trigonal BeMn3Te4 in P3m1, trigonal, lattice parameters set to BeCd3Te4 values by SevenNet-0 (machine-learned potential) (remark: without LO-TO splitting) => ω_max(Γ) 412 cm^-1